Computed values

At the r²SCAN level, gold incorporated on the nickel sublattice (Au_Ni) (site 3 of 4) in Co3PdNi4 (space group R3m) (doped with 25% gold) shows a lattice constant a of 2.611 Å, a lattice constant c of 50.02 Å, a mean distance from the doped site to its 12 nearest neighbours of 2.687 Å and a change in volume per atom of 9.198 %. At the HSE level, a (100)-oriented surface of PbZrO3 (space group P21/c) (13.9-Å-thick slab) shows an electron affinity of 1.89 eV. According to PET-OMAD-S (machine-learned potential), a neutral gallium vacancy defect (v_Ga) (5-fold site) in CaIrGa3 (space group I4mm) (25-site supercell, all Δμ = 0 relative to the elemental phases) has a defect formation energy of 1.59 eV. According to HSE, a 2D slab of MnPdO4 (space group C2/m) (thickness of 2 layers) (remark: not the ground state) has an ionization potential of 9.08 eV. At the GGA-PBEsol level, silicon incorporated on the tin sublattice (Si_Sn) in In7Sn2 (space group P-31m) (site fraction 1/6) (remark: doubtful) shows a substitution energy of 0.98 eV. According to r2SCAN+rVV10, a (110)-oriented surface of LiNbFeSn (space group F-43m) (6.5-Å-thick slab) has a theoretical band gap of 0.00 eV. At the HSE level, Pt substituting for Ag (next to 12 Ag) in Ag2Al (space group P4/nmm) (1 in 16) shows a substitution energy of -0.21 eV. According to GGA-PBEsol, V substituting for Ag in chalcopyrite AgAlSe2 (space group I-42d) (25% V) has a net spin moment of the cell of 3.958 μB and a largest spin moment on one atom of 2.774 μB. According to r2SCAN+SOC, lithium incorporated on the niobium sublattice (Li_Nb) in A15 Nb3Sn (space group Pm-3n) (site fraction 1/24) (remark: doubtful: it includes the strain energy of another functional's geometry) has a substitution energy of 0.52 eV. At the optB88-vdW level, a neutral hydrogen interstitial (H_i) in Ca2PdAu (space group P4/mmm) (32-site supercell, all Δμ = 0 relative to the elemental phases) (remark: doubtful: it includes the strain energy of another functional's geometry) shows a defect formation energy of -0.22 eV. At the GGA-PBEsol level, a (110)-oriented surface of MoCu5 (space group P4/mmm) (9.0-Å-thick slab) shows a surface energy of 2.13 J/m². At the HSE level, the (10-10) surface of V3Mo3Sb2 (space group R32) (10.1 Å film) shows a theoretical band gap of 0.00 eV. According to HSE, a (11-20)-oriented surface of SrCuP (space group P-6m2) (10.1-Å-thick slab) has a theoretical smallest direct gap of 0.777 eV. At the r²SCAN level, MnPt2Se6 (space group C2/m) shows a net moment of 0.33 μB per atom. According to r2SCAN+SOC, a (100)-oriented surface of Rh8Pt (space group I4/mmm) (8.1-Å-thick slab) has a density of states within about 0.2 eV of the Fermi level of 1.606 states/eV per atom. At the GGA-PBEsol level, MoIrCo2 (space group P4/mmm) shows a lattice constant a of 3.686 Å and a lattice constant c of 3.613 Å. According to GGA-PBEsol, WIrRh (space group P21/m) has a density of states within about 0.2 eV of the Fermi level of 0.693 states/eV per atom, a shear modulus (Hill average) of 181.8 GPa, a Young's modulus (Hill average) of 464.3 GPa, a Poisson's ratio (Hill average) of 0.277, a longitudinal speed of sound in a polycrystal of 5.634 km/s and a transverse speed of sound in a polycrystal of 3.130 km/s. According to HSE06+D3(BJ), indium incorporated on the tantalum sublattice (In_Ta) in TaS2 (space group R-3m) (site fraction 1/8) has a substitution energy of 2.81 eV. At the GGA-PBEsol level, NbW2Mo3Co7 (space group R3m) shows a density of states within about 0.4 eV of the Fermi level of 1.166 states/eV per atom, a spin polarisation near the Fermi level of -4.89 % and a largest spin moment on one atom of 0.903 μB. According to HSE12s, a neutral phosphorus vacancy defect (v_P) (site 1 of 2) in ZrP (space group R3m) (cell size N_atoms = 28) has a density of states within about 0.4 eV of the Fermi level of 0.320 states/eV per atom. According to GGA-PBEsol, Pt2AgZn2 (space group P4/mbm) (remark: without LO-TO splitting) has a top optical phonon of 256 cm⁻¹. According to TM, Hf6NiPd5Ga6 (space group P3) (well-separated dopants) (remark: doubtful: it includes the strain energy of another functional's geometry) has an interaction energy of the pair (negative for attraction) of -0.017 eV. According to GGA-PBEsol, Zn substituting for Ni (site 2 of 3) in MnFe3PtNi3 (space group Imm2) (8.33% Zn) has a density of states within about 0.4 eV of the Fermi level of 1.043 states/eV per atom, a spin polarisation near the Fermi level of -2.04 %, a net spin moment of the cell of 49.01 μB and a largest spin moment on one atom of 2.778 μB. At the HSE level, rhenium incorporated on the tungsten sublattice (Re_W) in WO3 (space group P-421m) (site fraction 1/8) shows a theoretical widest gap near the Fermi level of 1.702 eV and a theoretical gap between filled and empty levels of 0.000 eV. When undoped WO3 (monoclinic, P21/c) is measured, the band gap is 2.8 eV.